Within WC, hcp Co [P63/mmc] (remark: doubtful) is found to have a mean Fermi velocity ⟨v$_{F}$⟩ of 3.455 10⁵ m/s. quaternary Heusler CrFeCoGe [F$\bar{4}$3m] (+1.6% equibiaxial strain in (001), other strain components zero) was studied in r2SCAN+rVV10, where its mean Fermi velocity ⟨v$_{F}$⟩ equals 1.831 10⁵ m/s, its spin polarization around the Fermi energy equals 94.54 %, its highest spin magnetic moment among all atomic sites equals 2.173 Bohr magnetons, its M$_{orb}$ for the most magnetic atomic species equals -0.012 Bohr magnetons and its energy difference ΔE with respect to the unstrained lattice equals 7.718 meV per atom. B2 IrAl (+0.75% [001] uniaxial strain) was studied in r2SCAN meta-GGA (remark: doubtful), where its mean Fermi velocity ⟨v$_{F}$⟩ equals 4.372 10⁵ m/s. Within r2SCAN meta-GGA, PbGa$_{2}$ [I4/mmm] (remark: doubtful) is found to have a mean Fermi velocity ⟨v$_{F}$⟩ of 13.04 10⁵ m/s. Within TPSS, hcp Mg is found to have a mean Fermi velocity ⟨v$_{F}$⟩ of 10.24 10⁵ m/s. Rh$_{2}$CuAl [P2/m] was studied in r2SCAN meta-GGA (remark: doubtful), where its mean Fermi velocity ⟨v$_{F}$⟩ equals 4.357 10⁵ m/s. Within DFT (PBEsol), WCo2Pt [P4/mmm] is found to have a mean Fermi velocity ⟨v$_{F}$⟩ of 2.210 10⁵ m/s, a G$_{H}$ of 153.1 GPa, a Hill Young's modulus E$_{H}$ of 394.5 GPa, a single-crystal elastic constant C11 of 490.7 GPa, a single-crystal elastic constant C12 of 223.5 GPa and a single-crystal elastic constant C13 of 237.3 GPa. AgCuAuSn [Pmmm] was studied in DFT-LDA (remark: doubtful), where its mean Fermi velocity ⟨v$_{F}$⟩ equals 10.94 10⁵ m/s.